- pristine (0001) facet of β-phase Si$_3$N$_4$, Cl atom (in Cl2HSi; bonded to Si, and to Si of the surface) of reacted SiHCl3 (split into Cl2HSi (on N and Si) and Cl (on Si)), 0.67 nm⁻² coverage: PBEsol ΔSCF on r²SCAN+rVV10 geometries (remark: not checked against measurements; the surface is metastable, as it has a lower form; other products may be lower) E$_B$(Cl 2p3/2) − E$_B$(Cl 2p3/2, Cl bonded to Si in SiHCl$_3$ gas) -0.17 eV